V12Ga3Sn in Pmmm, neutral vanadium vacancy (site 4 of 5), 32 atoms/cell by DFT (r2SCAN) => density of states within about 0.4 eV of the Fermi level 1.243 states/eV per atom
Ru5Pt3 in Cmm2 by DFT-PBEsol => density of states within about 0.4 eV of the Fermi level 1.187 states/eV per atom
Pt4MgGa5 in Cm by DFT-PBEsol => density of states within about 0.4 eV of the Fermi level 0.266 states/eV per atom, energy of mixing from Pt2Mg3 and Pt2Ga3 in the P-3m1 structure -36.79 meV/atom
HfPt9Zn2 in P4/mmm, neutral Pt vacancy (site 4 of 4), 24-atom cell by DFT-PBEsol => density of states within about 0.4 eV of the Fermi level 0.677 states/eV per atom
Ti6CSb in R-3, Sn substituting for Sb, 1 in 4 by DFT (LDA) => density of states within about 0.4 eV of the Fermi level 0.894 states/eV per atom
Ca2Pd3AuSi4 in P-4m2 by OFR2 => density of states within about 0.4 eV of the Fermi level 0.467 states/eV per atom
rock-salt hafnium nitride, Gd incorporated on the Hf sublattice, 1 out of 16 by DFT (r2SCAN) => density of states within about 0.4 eV of the Fermi level 0.290 states/eV per atom, spin polarisation near the Fermi level -1.55 %, net spin moment of the cell 6.818 μB, largest spin moment on one atom 6.826 μB
MgRh2Ni in I-4m2 by DFT-PBEsol (remark: doubtful: the average over energy may be far from the value at the Fermi level itself, and can even change the other way) => density of states within about 0.4 eV of the Fermi level 1.074 states/eV per atom
Zr3Pd2Zn in P4mm by r2SCAN+SOC => density of states within about 0.4 eV of the Fermi level 0.762 states/eV per atom
MgZrGa2 in P4/mmm, Zn incorporated on the Ga sublattice, 1 out of 16 by hybrid DFT (HSE06) => density of states within about 0.4 eV of the Fermi level 0.251 states/eV per atom
ZnBa2CuO4 in P4/mmm by revTPSS => density of states within about 0.4 eV of the Fermi level 0.097 states/eV per atom
4H-NbSe2 in P-6m2, Bi substituting for Se (site 4 of 4), 1 in 24 by r2SCAN+D3(BJ) (remark: doubtful: the average over energy may be far from the value at the Fermi level itself, and can even change the other way) => density of states within about 0.4 eV of the Fermi level 0.723 states/eV per atom
SnGe11 in R3 by DFT (LDA) => density of states within about 0.4 eV of the Fermi level 0.068 states/eV per atom
Nb3WMo4 in P4/mmm, Ta incorporated on the Mo sublattice (8-fold site), 6.25% Ta doping by BEEF-vdW => density of states within about 0.4 eV of the Fermi level 0.625 states/eV per atom
IrSn2 in Fm-3m, Ag incorporated on the Sn sublattice, 1 out of 16 by HSE12 => density of states within about 0.4 eV of the Fermi level 0.383 states/eV per atom
tetragonal Pt3Al in P4/mbm, W incorporated on the Pt sublattice (site 3 of 3), 1 out of 24 by DFT-PBEsol (remark: doubtful: the cells may differ in a second way, such as a distortion that only some of them made, so their differences needn't come from the stated change) => density of states within about 0.4 eV of the Fermi level 0.522 states/eV per atom
ordered YZn2Ga0.5Al1.5 in P-4m2 by DFT (r2SCAN) => density of states within about 0.4 eV of the Fermi level 0.226 states/eV per atom
ordered Ta0.75Nb0.25Co2 in P3m1 by DFT-PBEsol => density of states within about 0.4 eV of the Fermi level 1.427 states/eV per atom, spin polarisation near the Fermi level -3.14 %, largest spin moment on one atom 0.193 μB
Ba3Al2SnO9 in P-3m1 by LAK => density of states within about 0.4 eV of the Fermi level 0.741 states/eV per atom
ordered Hf0.5Ti2.5VN2 in Pm by r2SCAN+D3(BJ)-ATM+SOC => density of states within about 0.4 eV of the Fermi level 0.525 states/eV per atom
Pd2Cu2Sn in C2/m, Pt incorporated on the Pd sublattice, 1 out of 12 by DFT-PBEsol => density of states within about 0.4 eV of the Fermi level 0.378 states/eV per atom
TaNb4Mo5 in P4/mmm by DFT (r2SCAN) => density of states within about 0.4 eV of the Fermi level 0.705 states/eV per atom
Sc2TiZnN in P2/m, Al substituting for Zn, 1 in 6 by DFT-PBEsol => density of states within about 0.4 eV of the Fermi level 0.575 states/eV per atom
Y2FePt3Ge4 in P-4m2, Pd incorporated on the Pt sublattice (4-fold site), 1 out of 12 by r2SCAN+SOC => density of states within about 0.4 eV of the Fermi level 0.452 states/eV per atom